compound  theory  remark  result
Cu on Te's site in free-standing monolayer 2H-MoTe2  r2SCAN+rVV10  -  most stable charge state for E_F at midgap 0.00 e
Re on Zr's site in free-standing monolayer 1T-ZrSe2  dielectric-dependent range-separated hybrid r2SCAN  -  most stable charge state for E_F at midgap 0.00 e; upper end of the range of stable charges 0.00 e; minimum stable charge state -2 e
Cu substituting for Hf in free-standing monolayer 1T-HfS2  r2SCAN+rVV10  a further charge may be stable  most stable charge state for E_F at midgap -1 e
single N adatom on a freestanding 1T-SnS2 monolayer  HSE  a further charge may be stable  most stable charge state for E_F at midgap 0.00 e; upper end of the range of stable charges 2 e; minimum stable charge state -1 e
Zn_BV_N centre in freestanding single-layer hexagonal BN  rev-vdW-DF2  -  most stable charge state for E_F at midgap 0.00 e
Ta on Mo's site beside O on S's site in free-standing monolayer 2H-MoS2  r2SCAN+rVV10  -  most stable charge state for E_F at midgap -1 e
vacancy of Se in free-standing monolayer WSe2 (2H) under 2% biaxial compression  rev-vdW-DF2  -  most stable charge state for E_F at midgap 0.00 e
Hf on W's site beside an adatom of H in free-standing monolayer 2H-WS2  rev-vdW-DF2  -  most stable charge state for E_F at midgap -1 e
single Zr adatom on a freestanding 1T-ZrS2 monolayer  rev-vdW-DF2  a further charge may be stable  most stable charge state for E_F at midgap 1 e
P substituting for Se in free-standing monolayer 1T-PtSe2  dielectric-dependent range-separated hybrid r2SCAN  -  most stable charge state for E_F at midgap 0.00 e; upper end of the range of stable charges 1 e; minimum stable charge state -1 e
Sb on In's site beside a vacancy of Se in free-standing monolayer InSe  dielectric-dependent range-separated hybrid r2SCAN  -  most stable charge state for E_F at midgap 0.00 e; upper end of the range of stable charges 2 e; minimum stable charge state -2 e
F substituting for S in free-standing monolayer 1T-PtS2  dielectric-dependent range-separated hybrid r2SCAN  -  most stable charge state for E_F at midgap 0.00 e; upper end of the range of stable charges 1 e; minimum stable charge state -1 e
S adatom defect in free-standing monolayer GaS  HSE  a charge is only barely stable  most stable charge state for E_F at midgap 0.00 e; upper end of the range of stable charges 1 e; minimum stable charge state -1 e
C on Se's site in free-standing monolayer PdSe2 (pentagonal)  rev-vdW-DF2  -  most stable charge state for E_F at midgap 0.00 e
Ni_ad on free-standing ML phosphorene  HSE  -  most stable charge state for E_F at midgap 0.00 e; upper end of the range of stable charges 1 e; minimum stable charge state 0.00 e
Se-site Te in free-standing GaSe single layer  r2SCAN+rVV10  -  most stable charge state for E_F at midgap 0.00 e
a vacancy of Se beside a vacancy of Se in the same plane in free-standing monolayer 1T-SnSe2  r2SCAN+rVV10  -  most stable charge state for E_F at midgap 1 e
Nb_W in free-standing monolayer Janus 2H-WSSe  dielectric-dependent range-separated hybrid r2SCAN  a charge is only barely stable  most stable charge state for E_F at midgap -1 e; upper end of the range of stable charges 1 e; minimum stable charge state -1 e
N-doped puckered GeSe monolayer, N on the Se sublattice, free-standing  HSE  -  most stable charge state for E_F at midgap -1 e; upper end of the range of stable charges 0.00 e; minimum stable charge state -1 e
Nb on Mo's site in free-standing monolayer 2H-MoSe2  HSE  -  most stable charge state for E_F at midgap -1 e; upper end of the range of stable charges 0.00 e; minimum stable charge state -1 e
an adatom of Sn on free-standing monolayer SnSe (puckered)  r2SCAN+rVV10  -  most stable charge state for E_F at midgap 0.00 e